Computed values

When methanesulfonic acid adsorbed on amorphous Si3N4 with 4.3 NH2 and 4.3 NH per nm² (1.16 nm² cell) is calculated with r2SCAN+rVV10 (remark: not checked against measurements; one patch of a glass that a learned potential made; the slab has a lower form), the molecular adsorption energy (negative if bound) is -1.10 eV.

We ran r2SCAN with semicore states on an O atom (bonded to 2 In, 1 Ga and 1 Zn at 1.93 to 2.39 Å) in reduced-density amorphous InGaZnO$_{4}$ (ρ = 5.24 g cm⁻³) (defect-free, melt-quenched sample 7) (remark: such values missed their lab check; a learned potential made the glass) and found that its quadrupole coupling C_Q of ¹⁷O is 2.36 MHz.

We ran scalar-relativistic r2SCAN on the isolated neutral Cl–Ir diatomic system (lowest-energy state found, μ > 0 for Ir(δ+) polarity) and found that its dipole moment (0.7 Å apart) is 1.39 D, its dipole moment (0.8 Å apart) is 3.41 D, its dipole moment (0.9 Å apart) is 0.03 D, its dipole moment (1 Å apart) is -0.72 D, its dipole moment (1.1 Å apart) is 0.22 D and its dipole moment (1.2 Å apart) is 0.65 D.

We ran r2SCAN+rVV10//rev-vdW-DF2 on the surface reaction CH$_{3}$OH_ads → CH$_{3}$_ads + OH_ads on Mo(110) with a Br precoverage of 6.2 × 10¹⁴ atoms/cm² (lateral cell area: 1.12 nm²) (remark: the same calculation in rev-vdW-DF2 missed its lab check on clean surfaces' barriers; a structure isn't fully relaxed) and found that its activation barrier from the adsorbed reactant is 1.40 eV, its reverse activation barrier from the separately adsorbed products is 2.92 eV, its energy of the transition state relative to the gas-phase reactant is 0.47 eV and its energy of the transition state less that on the clean surface, both relative to the gas is 0.28 eV.

When thiophene adsorbed on Si(100)-(2×1), with one Cl on each dimer atom (undissociated, 0.85 molecules/nm²) is calculated with r2SCAN+rVV10, the deformation energy of the surface is 0.00 eV, the deformation energy of the adsorbate is 0.00 eV, the interaction energy of the deformed adsorbate and surface is -0.28 eV and the nonlocal dispersion term of the adsorption energy is -0.19 eV.

When an O atom (in a molecule with no bond to the surface; bonded to C) of intact adsorbed benzaldehyde on amorphous SiO2 with 4.1 Si-CH3 per nm² (coverage 0.69 per nm²) is calculated with HSE06 ΔSCF on r2SCAN+rVV10 geometries (remark: not checked against measurements; one small patch, and a learned potential made the glass; at best metastable, as a reacted form is lower), the core-level O 1s binding-energy shift (relative to O bonded to C in gaseous benzaldehyde) is -1.14 eV.

When wurtzite Al$_{0.75}$Sc$_{0.25}$N with Zn on 4.17% of the cation sites and O on 4.17% of the anion sites (fully relaxed, single Al$_{34}$Sc$_{12}$Zn$_{2}$N$_{46}$O$_{2}$ SQS) is calculated with DFT-r2SCAN, the longitudinal sound speed along c at open circuit is 9.20 km/s.

We ran DFT (LDA) on yttrium-doped wurtzite Al$_{0.75}$Sc$_{0.25}$N (16.7% of cation sites) ((0001) film, -3% biaxial strain, one Al$_{28}$Sc$_{12}$Y$_{8}$N$_{48}$ SQS) (remark: not checked against measurements) and found that its static permittivity perpendicular to c (at fixed strain) is 10.62 and its static permittivity along c (at fixed strain) is 13.26.

When CH4 adsorbed on Si0.5Ge0.5(100)-(2×1), with one H on each dimer atom (coverage 0.82 per nm², intact) is calculated with r2SCAN+rVV10 (remark: one random arrangement of the alloy), the net Bader charge on the adsorbate is -0.01 e and the vacuum level shift on adsorption is -0.04 eV.

We ran r2SCAN + dilute-defect thermodynamics on Al3Ni [Pnma] (0.2 at.% excess Ni) (remark: this method missed its lab check on diffusion in compounds; a lower path may exist) and found that its effective activation energy at 300 °C of diffusion by the Ni vacancy, formation plus migration (along a) is 4.68 eV, its effective activation energy at 300 °C of diffusion by the Al antisite-vacancy pair, formation plus migration (along a) is 7.63 eV and its effective activation energy at 300 °C of diffusion by the Ni antisite-vacancy pair, formation plus migration (along a) is 2.17 eV.

When the reaction P2(g) → P2* (adsorption of a growth species) on clean InP(110) (1.47 nm² cell) is calculated with RPBE//r2SCAN+rVV10 (remark: not checked against measurements), the adsorption energy (negative if bound) is -0.47 eV.

When an O atom (bonded to 2 In and 2 Zn at 1.96 to 2.29 Å) in amorphous phase of In-Ga-Zn-O with 1:1:2 cation stoichiometry (defect-free, melt-quenched sample 5) is calculated with DFT-r2SCAN (remark: such values missed their lab check; a learned potential made the glass), the quadrupole coupling C_Q of ¹⁷O is 1.36 MHz and the field-gradient asymmetry η is 0.83.

We ran DFT-r2SCAN on (Mg, Si)-codoped w-AlN with Mg on 16.7% and Si on 16.7% of cation sites ((0001) film, +1% biaxial strain, one Al$_{32}$Mg$_{8}$Si$_{8}$N$_{48}$ SQS) (remark: the same calculation in r2SCAN+rVV10 missed its lab check) and found that its optical permittivity perpendicular to c is 4.25 and its optical permittivity along c is 4.41.

We ran B2GP-PLYP-D3(BJ)//ωB97X-D3(BJ) on RuH$_{3}$ → RuH$_{2}$ + H (gas phase) (remark: not checked against measurements) and found that its bond dissociation energy at 0 K is 2.45 eV.

We ran rev-vdW-DF2//r2SCAN+rVV10 on the reaction Ga* + 3 F* + HBr(g) → Ga vacancy + GaF2Br(g) + HF(g) at a top Ga atom (originally bonded to 3 F and 2 O) on fluorinated β-Ga$_{2}$O$_{3}$(010) with 11.6 F/nm² (A = 1.37 nm² per surface cell) (remark: r2SCAN+rVV10 missed its lab check on which materials etch; the surface is metastable, as it has a lower form) and found that its overall reaction energy per atom removed is 3.43 eV.

We ran rev-vdW-DF2 on NH2 adsorbed on Ru(10-15) (remark: this method missed its lab check) and found that its formation energy (against NH3(g) and H2(g)) is -1.28 eV.